| compound | method | remark | thermochemical threshold energy at 0 K [eV] |
|---|---|---|---|
| gas-phase dissociative electron attachment e⁻ + TiMeCl → TiMe⁻ + Cl | r2SCAN-D4//ωB97X-D3(BJ) | not checked against measurements | 4.39 |